A neutral Ir vacancy in Ca2IrSi (R3m) (28-atom cell) was studied in BEEF-vdW, where its D(E) averaged from about 0.4 eV below to about 0.4 eV above EF equals 0.768 states/eV per atom.

Within HSE12s, substitutional Nb in fcc platinum (12.5% Nb) is found to have a D(E) averaged from about 0.4 eV below to about 0.4 eV above EF of 0.706 states/eV per atom.

Within r2SCAN, ordered HfCuSn0.5Si0.5As (P-4m2) is found to have a D(E) averaged from about 0.4 eV below to about 0.4 eV above EF of 0.176 states/eV per atom.

Within PBEsol, Co substituting for Pd (site 3 of 4) in Pt4Pd7Ni (P-3m1) (14.3% Co) is found to have a D(E) averaged from about 0.4 eV below to about 0.4 eV above EF of 1.534 states/eV per atom, a DOS spin polarization near EF of -14.38 %, a total magnetization of the cell of 3.161 μB and a maximum local spin moment of 1.940 μB.

Within HSEsol, Co6Hf2ZrSi6 (C2/m) is found to have a D(E) averaged from about 0.4 eV below to about 0.4 eV above EF of 0.295 states/eV per atom.

Within r2SCAN+SOC, a neutral H interstitial defect in CaLa2Ru (C2/m) (24-atom cell) is found to have a D(E) averaged from about 0.4 eV below to about 0.4 eV above EF of 0.744 states/eV per atom.

A neutral Mg-on-Cu antisite in SrMgCu2 (P6_3/mmc) (32-atom cell) was studied in r2SCAN, where its D(E) averaged from about 0.4 eV below to about 0.4 eV above EF equals 0.461 states/eV per atom.

SrTiVO5 (C2/c) was studied in r2SCAN+D3(BJ)-ATM, where its D(E) averaged from about 0.4 eV below to about 0.4 eV above EF equals 0.215 states/eV per atom, its DOS spin polarization near EF equals 88.46 % and its maximum local spin moment equals 0.703 μB.

Y substituting for Ca in BaCa (R-3m) (1 in 16) was studied in rev-vdW-DF2, where its D(E) averaged from about 0.4 eV below to about 0.4 eV above EF equals 1.401 states/eV per atom.

Within PBEsol, In4FeRu3Ga4 (Imm2) is found to have a D(E) averaged from about 0.4 eV below to about 0.4 eV above EF of 0.497 states/eV per atom, a DOS spin polarization near EF of 7.80 % and a maximum local spin moment of 1.220 μB.

Within r2SCAN+D3(BJ)-ATM+SOC, a neutral Pd-on-Pt antisite in La4PtPd3 (Pmm2) (32-atom cell) is found to have a D(E) averaged from about 0.4 eV below to about 0.4 eV above EF of 0.743 states/eV per atom.

Ag substituting for Rh in Ru2RhAl3 (P4/mmm) (1 in 4) was studied in PBEsol, where its D(E) averaged from about 0.4 eV below to about 0.4 eV above EF equals 0.521 states/eV per atom.

Within LDA, Mg7ScRh2Ag6 (I4mm) is found to have a D(E) averaged from about 0.4 eV below to about 0.4 eV above EF of 0.322 states/eV per atom and a mixing energy relative to Sc4RhAg3 and Mg4RhAg3 in the P4/mmm structure of -30.30 meV atom⁻¹.

Br substituting for S in UPS (P4/nmm) (12.5% Br) was studied in LDA, where its D(E) averaged from about 0.4 eV below to about 0.4 eV above EF equals 1.846 states/eV per atom, its DOS spin polarization near EF equals 51.92 %, its total magnetization of the cell equals 15.04 μB and its maximum local spin moment equals 1.875 μB.

Within r2SCAN, PtAu2Zn (P4/mmm) is found to have a D(E) averaged from about 0.4 eV below to about 0.4 eV above EF of 0.178 states/eV per atom.

Vanadium substituting for Pd in TaPd2 (Immm) (1 in 18) was studied in r2SCAN, where its D(E) averaged from about 0.4 eV below to about 0.4 eV above EF equals 0.603 states/eV per atom, its DOS spin polarization near EF equals 1.84 %, its total magnetization of the cell equals 3.403 μB and its maximum local spin moment equals 2.371 μB.